DFT results

SevenNet-0 (machine-learned potential) gives orthorhombic AgIrHf [Cmcm, #63] (remark: doubtful: it relaxed to a cell whose proportions differ from the given one's by over 8%) an E_form of -0.56 eV/atom.
AM05 gives Al2BiO5 [C2/c] (remark: doubtful: it includes the strain energy of another functional's geometry) an E_form of -2.07 eV/atom.
hybrid DFT (HSE06) predicts that trigonal Ni2MgSrSi2 [P-3m1, #164] (remark: doubtful: it includes the strain energy of another functional's geometry) has an E_form of -0.49 eV/atom.
DFT (PBEsol) predicts that Mn2Zr2CSi2 [I4/mmm] has an E_form of -0.74 eV/atom.
DFT (PBEsol) gives orthorhombic NiMnSrGe2 [F222, #22] (F222 ordered phase) (remark: doubtful) an E_form of -0.41 eV/atom.
DFT-LDA gives rhombohedral YKCl2Br2 [R3m, #160] (remark: doubtful: it includes the strain energy of another functional's geometry) an E_form of -2.22 eV/atom.
DFT (r2SCAN) gives Fe5Co2Ni [P42/mmc] (remark: doubtful: it includes the strain energy of another functional's geometry) an E_form of -0.12 eV/atom.
hybrid DFT (HSE06) gives orthorhombic AuIn2Sb [Amm2, #38] (remark: doubtful: it includes the strain energy of another functional's geometry) an E_form of -0.09 eV/atom.